DFT (PBEsol) run on Au4Y3LaGe4 in C2/m finished: volume per atom = 21.3 Å^3/atom
DFT (PBEsol) run on Li7NaO8 in Imm2 finished: volume per atom = 10.2 Å^3/atom
DFT (PBEsol) run on Al3Pt2Ba2 in C2/m finished: volume per atom = 23.3 Å^3/atom
DFT (PBEsol) run on GaAl3As2Sb2 in Cm finished: volume per atom = 25.8 Å^3/atom
MACE-MPA-0 (machine-learned potential) run on YBi3C6N12 in R3 finished: volume per atom = 17.3 Å^3/atom
MACE-MPA-0 (machine-learned potential) run on NiRu2Mo3 in P-6m2 finished: volume per atom = 14.4 Å^3/atom
DFT (r2SCAN) run on PtCo8Ni2 in C2/m finished: volume per atom = 11.2 Å^3/atom
MS-PBEl run on Ba4Zn2PNAs2 in Pm finished: volume per atom = 29.4 Å^3/atom